transition-state theory on rev-vdW-DF2//r²SCAN+rVV10 gives RuO4 adsorbed on non-crystalline Ta₂O₅ with 4.7 surface OH groups per square nanometer (1.27 nm² cell, gas at 10 Pa) (remark: not checked against measurements; one patch of a glass that a learned potential made; the slab has a lower form) a log10 of the equilibrium fractional coverage by the intact molecule, ignoring reactions (250 °C) of -7.5.